[r²SCAN+rVV10] YbBiBr6 (R3, #146): depth of the monolayer conduction band minimum below the vacuum level = 7.18 eV, layer thickness between outermost atomic planes = 3.24 Å, interlayer spacing in the crystal = 6.22 Å, closest atomic contact between neighboring layers = 3.84 Å
[r²SCAN+rVV10] TlGeF3 (P21/m, #11): depth of the monolayer conduction band minimum below the vacuum level = 1.79 eV, layer thickness between outermost atomic planes = 4.91 Å, interlayer spacing in the crystal = 6.76 Å, closest atomic contact between neighboring layers = 3.32 Å